Calculated properties

Calculations on RaSrPd$_2$O$_6$ [No. 156] with HSE (remark: doubtful: it includes the strain energy of another functional's geometry) yield a ΔH$_{mix}$ relative to RaPdO$_3$ (P63mc) and SrPdO$_3$ (P63mc) of 14.33 meV/atom.